Calculated properties

formula & space group & theory & DFT+U band gap with Hubbard U values from ACBN0 [eV] \\
\hline
K2PaF7 & C2/c & PBEsol with ACBN0's U's & 5.47 \\